DFT results

At the RPBE//rev-vdW-DF2 level, the reaction SiH2Cl2* → SiH2Cl* + Cl* on Si-terminated MnP-type RhSi(011) (axes b < a < c) precovered with 12.6 Si per nm² (1.58 nm² cell) (remark: the surface itself rearranges; the search may have missed a lower arrangement of the layer) shows an E_a of the reverse step, with the products adsorbed apart as the reference of 1.53 eV.

According to optB88-vdW//rev-vdW-DF2, the reaction HCOOH* → HCO* + OH* on Ru(0001) precovered with 3.1 Me-amd per nm² (1.59 nm² cell, Me-amd: N,N'-dimethylacetamidinate) (remark: the same calculation in rev-vdW-DF2 missed its lab check on clean surfaces' barriers; an adsorbed state may be short-lived) has an E_a of the reverse step, with the products adsorbed apart as the reference of 0.98 eV.

At the rev-vdW-DF2 level, the reaction Si3H8* → SiH3SiH2SiH2* + H* on Si-terminated PtSi(011) (axes b < a < c) precovered with 5.1 F per nm² (supercell area of 1.58 nm²) (remark: this method missed its lab check on clean surfaces' barriers) shows an E_a of the reverse step, with the products adsorbed apart as the reference of 0.36 eV.

According to RPBE//rev-vdW-DF2, SiHCl3* → SiHCl2* + Cl* on Ni/Si-terminated NiSi(111) with 8.6 preadsorbed CO per nm² (supercell area of 1.16 nm²) (remark: the surface itself rearranges; the layer rearranges into a higher form than its reference, and a lower one may exist; the barrier may be too high, as the path starts above the reactants' lowest state; further bonds break past the saddle) has an E_a of the reverse step, with the products adsorbed apart as the reference of 2.51 eV.

According to RPBE//rev-vdW-DF2, Si3H8* dissociation to SiH3SiH2SiH2* + H* on the Ru/Si termination of CsCl-type RuSi(110), Cl-precovered at 7.2 nm⁻² (supercell area of 0.97 nm²) (remark: the surface itself rearranges; the layer rearranges into a higher form than its reference, and a lower one may exist; the barrier may be too high, as the path starts above the reactants' lowest state; the saddle has no imaginary mode on a rigid slab; the saddle is mainly another motion than the bond's breaking; the top lies below the separated reactants or products) has an E_a of the reverse step, with the products adsorbed apart as the reference of -0.04 eV.

At the rev-vdW-DF2 level, the reaction Al(CH3)F* → Al(CH3)* + F* on Al/Rh-terminated RhAl(110) precovered with 6.9 Al(CH3) per nm² (supercell area of 1.01 nm²) (remark: this method missed its lab check on clean surfaces' barriers; the surface itself rearranges; the layer rearranges into a higher form than its reference, and a lower one may exist; the saddle has no imaginary mode on a rigid slab) shows an E_a of the reverse step, with the products adsorbed apart as the reference of 1.19 eV.

According to optB88-vdW//rev-vdW-DF2, the reaction SiHCl3* → SiHCl2* + Cl* on Ni-terminated δ-Ni2Si(100) (axes b < a < c) precovered with 5.7 Cl per nm² (supercell area of 1.05 nm²) (remark: the same calculation in rev-vdW-DF2 missed its lab check on clean surfaces' barriers; the layer rearranges into a higher form than its reference, and a lower one may exist; the barrier may be too high, as the path starts above the reactants' lowest state) has an E_a of the reverse step, with the products adsorbed apart as the reference of 1.19 eV.

According to rev-vdW-DF2, the reaction HCOOH* → CHOH* + O* on Mo(321) precovered with 9.0 CO per nm² (1.11 nm² cell) (remark: this method missed its lab check on clean surfaces' barriers; the layer rearranges into a higher form than its reference, and a lower one may exist; the layer has a lower arrangement that the search missed; the barrier may be too high, as the path starts above the reactants' lowest state; the search may have missed a lower arrangement of the layer) has an E_a of the reverse step, with the products adsorbed apart as the reference of 1.39 eV.

At the optB88-vdW//rev-vdW-DF2 level, H loss from SiHI2* to give SiI2* and H* on the Si-terminated (110) facet of Mo3Si already carrying 4.4 Cl adatoms per nm² (supercell area of 1.35 nm²) (remark: the same calculation in rev-vdW-DF2 missed its lab check on clean surfaces' barriers) shows an E_a of the reverse step, with the products adsorbed apart as the reference of 0.25 eV.

At the rev-vdW-DF2 level, the reaction Si2H6* → 2 SiH3* on Rh(111) precovered with 2.5 Me-amd per nm² (1.57 nm² cell, Me-amd: N,N'-dimethylacetamidinate) (remark: this method missed its lab check on clean surfaces' barriers; a bond is so stretched that an adsorbate may be little more than its pieces; the path may rise further; only an estimate, as no saddle converged; further bonds break past the saddle) shows an E_a of the reverse step, with the products adsorbed apart as the reference of 4.50 eV.

At the RPBE//rev-vdW-DF2 level, the reaction SiH2I2* → SiHI2* + H* on Co/Si-terminated CoSi(100) precovered with 0.6 iPr-dad per nm² (1.56 nm² cell, iPr-dad: 1,4-diisopropyl-1,4-diazabutadiene) (remark: an adsorbed state may be short-lived) shows an E_a of the reverse step, with the products adsorbed apart as the reference of 0.31 eV.

According to RPBE//rev-vdW-DF2, Si2H6* + F* → SiH3SiH2* + HF* on TaSi2(10-12) (Si termination, precovered with 15.7 F per nm²) (supercell area of 1.53 nm²) (remark: the surface itself rearranges; the layer rearranges into a lower form than its reference; an adsorbed state may be short-lived; the layer has a lower arrangement that the search missed; the search may have missed a lower arrangement of the layer; may include a further rebuilding of the surface) has an E_a of the reverse step, with the products adsorbed apart as the reference of 1.93 eV.